compound & space group & experiment & method & result \\
\hline
rhombohedral Sm(HCO$_{2}$)$_{3}$ & R3m, No. 160 & - & r²SCAN shifted to the HSE06 gap & n$_{o}$(589 nm) 1.73; n$_{c}$(589 nm) 1.71 \\
monoclinic SrPb$_{2}$CdCl$_{8}$ & P2/m, No. 10 & - & r²SCAN shifted to the HSE06 gap with spin–orbit coupling & refractive index n for 589 nm light polarised at 31° to the c axis 1.95; index of refraction at 31° to the a-axis for a wavelength of 589 nm 1.98; RI at 589 nm (along b) 2.00 \\
trigonal AgCdRhCl$_{6}$ & P-31c, No. 163 & - & r²SCAN shifted to the HSE06 gap & n$_{o}$(589 nm) 2.23; n$_{c}$(589 nm) 2.24 \\
triclinic GaH$_{2}$Br$_{5}$ & P1, No. 1 & - & r²SCAN+rVV10 shifted to the HSE06 gap & refractive index n for 589 nm light polarised at 32° to the c axis 1.80; refractive index at 589 nm for light polarized at 25° to b 1.83; index of refraction at 44° to the a-axis for a wavelength of 589 nm 1.96 \\
Dy1 Li4 Sm3 Te8 & R-3m & - & r²SCAN+rVV10 shifted to the HSE06 gap & n$_{o}$(589 nm) 3.35; n$_{c}$(589 nm) 3.08 \\
tetragonal BaO$_{2}$ & - & refractive index 1.775 (at 589 nm, middle principal value), refractive index 1.85 (at 589 nm, greatest principal value) & r²SCAN shifted to the HSE06 gap & n$_{o}$(589 nm) 1.79; n$_{c}$(589 nm) 1.93 \\
La2NiO4 & Cmce & - & r²SCAN+U shifted to the HSE06 gap & index of refraction along a at a wavelength of 589 nm 2.15; RI at 589 nm (along b) 2.23; n$_{c}$(589 nm) 2.18 \\
orthorhombic Cu$_{4}$O(AsO$_{4}$)$_{2}$ & Pnma, No. 62 & - & r²SCAN shifted to the HSE06 gap & index of refraction along a at a wavelength of 589 nm 2.11; RI at 589 nm (along b) 2.02; n$_{c}$(589 nm) 1.93 \\
Pr3Al4AmO12 & C2 & - & r²SCAN shifted to the HSE06 gap & index of refraction at 589 nm almost perpendicular to the ab-plane 1.96; RI at 589 nm (along b) 2.00; index of refraction at 3° to the a-axis for a wavelength of 589 nm 2.03 \\
triclinic Sr$_{2}$AgIrO$_{6}$ & P-1, No. 2 & - & r²SCAN shifted to the HSE06 gap & refractive index n for 589 nm light polarised at 23° to the c axis 2.76; index of refraction at 42° to the a-axis for a wavelength of 589 nm 2.88; refractive index at 589 nm for light polarized at 28° to b 2.97 \\
monoclinic Pd$_{2}$GeO$_{6}$ & C2/m, No. 12 & - & r²SCAN+rVV10 shifted to the HSE06 gap & refractive index n for 589 nm light polarised at 40° to the c axis 2.30; RI at 589 nm (along b) 2.86; index of refraction at 47° to the a-axis for a wavelength of 589 nm 2.97 \\
triclinic C$_{13}$H$_{13}$NO$_{6}$ & P-1, No. 2 & - & r²SCAN+rVV10 shifted to the HSE06 gap & refractive index at 589 nm for light polarized at 40° to b 1.56; index of refraction at 39° to the a-axis for a wavelength of 589 nm 1.86; refractive index at 589 nm for light polarized at 50° to b 2.28 \\